{"formula": "clean (010) face of orthorhombic NiSi (Pnma, shortest axis b)", "case": "surface Ni atom (bonded to 4 Si, and to C of the adsorbate; 0.2 Å above the adsorbate-free surface's top heavy atom) beside intact adsorbed Mo(CO)6, adsorbed at an areal density of 0.89/nm²", "xc": "r2SCAN+rVV10", "remark": "the thin slab distorts; the surface is metastable, as it has a lower form; at best metastable, as a reacted form is lower; a bond of the surface opens", "shortest bond length Ni-Si [Å]": 2.31, "longest bond length Ni-Si [Å]": 2.38, "bond length Ni-C (to the adsorbate) [Å]": 1.84}